Simulation summary

MnKCl3 (#127), (100)-oriented surface, 6.9 Å thick layer by HSE03 (remark: not the ground state) => electron affinity 2.2 eV
HfH2Se2 (#12), (110)-oriented surface, 13.2 Å thick layer by mBEEF => electron affinity 5.3 eV
SrMg2I6, Cl substituting for I (next to 2 Mg and 1 Sr) in a sheet, 1 in 18 by DFT (PBEsol) => electron affinity 3.0 eV
CaSnS2 (P4/nmm), (101) surface, 7.6 Å film by HSE06 hybrid DFT => electron affinity 3.7 eV
PdSe (#131), (101)-oriented surface, 6.3 Å thick layer by v2-sregTM => electron affinity 4.9 eV
TaO2 (#14), (001)-oriented surface, 10.1 Å thick layer by DFT (PBEsol) => electron affinity 4.0 eV
Cd2RaSb2 (#164), (11-20)-oriented surface, 12.0 Å thick layer by DFT (PBEsol) => electron affinity 3.3 eV
HgZn3S3Te (P3m1), (11-20) surface, 8.0 Å film by r2SCAN meta-GGA => electron affinity 4.0 eV